At the hybrid DFT (HSE06) level, CsBr2 (I4/mmm, #139) shows a mean atomic volume of 49 A^3/atom.
According to DFT (r2SCAN), Sn2GeTeSe3 (Cm, #8) has an enthalpy of formation of -0.2 eV per atom.
According to DFT (r2SCAN), a neutral silver-site vacancy (site 2 of 2) in Ag2GaSnSe4 (I-4, #82) (cell size N_atoms = 40) has a mean radial displacement of the defect's first coordination shell (positive outward) of -0.424 Å and a maximum host-atom displacement of 0.483 Å.
According to DFT (r2SCAN), PbCdSn2Se4 (P-1, #2) has a unit-cell parameter a of 4.246 Å, a unit-cell parameter b of 7.293 Å and a cell length c of 7.408 Å.
At the hybrid DFT (HSE06) level, Sc8C2O (110) (C2/m, #12) (16.8 Å slab) shows a calculated band gap Eg of 0.0 eV.
At the BLYP level, ZrTa5Mo6 (001) (Immm, #71) (6.8 Å slab) shows a workfunction of 3.9 eV.
According to DFT (r2SCAN), molybdenum-site iron in Ta2MoPd (P4/mmm, #123) (1 out of 8) has a unit-cell parameter a of 3.240 Å, a cell length c of 6.278 Å, an average nearest-neighbor distance at the 8-coordinate dopant site of 2.722 Å and a change in average atomic volume of -0.650 %.
According to r2SCAN+SOC, Sc2PBi (P6_3/mmc, #194) has a calculated band gap Eg of 0.0 eV.
At the hybrid DFT (HSE06) level, LaRh2CoGa4 (11-20) (R-3m, #166) (8.3 Å slab) shows a calculated band gap Eg of 0.0 eV.
At the hybrid DFT (HSE06) level, the (110) surface of Ti3MoGa2 (P4/mmm) (6.8 Å film) shows a D(E) averaged from about 0.2 eV below to about 0.2 eV above EF of 0.719 states/eV per atom.
According to DFT (LDA), Ca4Zn3In (100) (I4/mmm, #139) (5.2 Å slab) has a D(E) averaged from about 0.2 eV below to about 0.2 eV above EF of 0.713 states/eV per atom.
According to hybrid DFT (HSE06), Pd2AgSn4 (R-3m, #166) has a D(E) averaged from about 0.4 eV below to about 0.4 eV above EF of 0.327 states/eV per atom.
According to hybrid DFT (HSE06), ordered Cd0.5Hg0.5Te (P3_121, #152) has a calculated maximum bandgap in the neighbourhood of the Fermi energy of 1.449 eV and a calculated energy of the lowest unoccupied state relative to the highest occupied state of 1.449 eV.
At the hybrid DFT (HSE06) level, a neutral zinc-site vacancy in Ti5Zn2Ga5 (C2/m, #12) (36-atom cell, μi = μi(pure element)) (remark: doubtful: it includes the strain energy of another functional's geometry) shows an E_form of 1.2 eV.
According to DFT (r2SCAN), Pd2Cu2Sn (110) (C2/m, #12) (10.1 Å slab) has an average nearest-neighbour interatomic distance of 2.567 Å, a slab thickness between the outermost nuclei of 9.114 Å and a minimum distance between any two atoms of 2.479 Å.
At the DFT (r2SCAN) level, a neutral Ba vacancy in BaAg2GaGe (P4/nmm) (30-atom cell, from the pure elements) shows an E_form of 3.7 eV.